DFT results

formula & case & theory & shortest Re–O bond length (central atom to ligand) [Å] & longest center-to-ligand Re–O distance [Å] & Re–F distance [Å] & minimum F-Re-O angle [°] & max. bond angle F-Re-O [°] & smallest O–Re–O bond angle [°] \\
\hline
gaseous ReO3F⁺ & doublet, cation of: fluorotrioxorhenium & ωB97X-D3(BJ) & 1.656 & 1.824 & 1.797 & 111 & 114 & 106 \\